Simulation summary

Q: What does DFT-HSE06 give for SrInF5 in P-1?
A: The calculated smallest direct gap is 5.720 eV.

Task: estimate the TM result for Ca3CuAl3Sn2 in P-62m.
Answer: density of states within about 0.2 eV of the Fermi level 0.312 states/eV per atom

Task: estimate the PET-OMat-S+D3(BJ) (machine-learned potential) result for Li2CdGeSe2Te2 in Fmm2.
Answer: lowest optical phonon at the zone centre (negative if imaginary) 36.51 cm⁻¹

Q: What does DFT-PBEsol give for RbKN2F in C2/m?
A: The formation energy is -1.15 eV/atom.